Computed values

WC predicts that ordered Cd0.5Hg0.5Te (P-4m2, tetragonal) (remark: doubtful: it includes the strain energy of another functional's geometry) has an alloy formation enthalpy from the F-43m parent compounds CdTe and HgTe of 4.549 meV atom⁻¹.